Calculated properties

At the HSE06@PBE level, CdSn3O4 (space group P4mm) (at the lattice parameters of ZnSn3O4) shows a theoretical VBM–CBM gap of 0.65 eV.
At the DFT-PBE level, Ni2InAl (space group P4/mmm) shows a theoretical VBM–CBM gap of 0.00 eV.
According to DFT-PBE, Hf3CrC2N2 (space group P4mm) (biaxially strained by +1% in the (001) plane, cell otherwise fixed) (remark: doubtful) has a strain energy of 4.026 meV/atom.
At the DFT-PBEsol level, RuCoNi2Si8 (space group R3m) (under 4 GPa) shows a density of states within about 0.4 eV of the Fermi energy of 0.264 states/eV per atom.